* Rb2BaTe2O8 (R-3m): AFQMC on cohesion (with the RPA's size correction) cohesive energy by AFQMC 4.04 eV per atom, share of the cohesive energy that comes from correlation 53 %
* mixed-valence perovskite CsAuBr3: AFQMC on cohesion (with the RPA's size correction) cohesive energy by AFQMC 2.71 eV per atom, share of the cohesive energy that comes from correlation 47 %